HSE06 hybrid DFT run on HgNb2O7Sr (space group No. 74) finished: calculated direct gap Eg^dir = 4.27 eV, crystallographic density Dx = 6.65 g/cm³, decomposition energy (negative if stable) = 4 meV atom⁻¹
HSE06 hybrid DFT run on Rb3K(BF4)4 (space group Pm) finished: calculated direct gap Eg^dir = 10.38 eV
HSE06 hybrid DFT run on Cu2HgO3 (space group No. 15) finished: calculated direct gap Eg^dir = 2.59 eV
r2SCAN+rVV10 run on In2O5Sn (space group No. 11) finished: calculated direct gap Eg^dir = 1.08 eV
HSE06 hybrid DFT run on BaSbF5 (space group Pbcm) finished: calculated direct gap Eg^dir = 6.25 eV
HSE06 hybrid DFT run on HgBeTe2 (space group I-42d) finished: calculated direct gap Eg^dir = 1.91 eV, calculated SOC-corrected band gap = 1.60 eV
r2SCAN meta-GGA run on Cs4MgSn8Tl4 (space group No. 12), NSP calculation finished: calculated direct gap Eg^dir = 0.88 eV
HSE06 hybrid DFT run on Cu4I3Br (space group Pm) finished: calculated direct gap Eg^dir = 2.77 eV